First-principles data

DD-PBE0 on HSE06 geometries gives F on O's site next to P on Si's site in ZrSiO4 (space group I41/amd) (charge -1, spin 1/2, about C1 symmetry, nucleus: O with 1 Si at 1.62 Å and 2 Zr at 2.21 to 2.24 Å, 5.65 Å from the atom with the most spin) (remark: this charge is never the stable one) an isotropic ¹⁷O hyperfine constant A_iso of -7.50 MHz, an A_dip(¹⁷O) (A∥ = A_iso + 2A_dip) of -0.55 MHz and a Voronoi spin population of the atom of 0.009 electrons.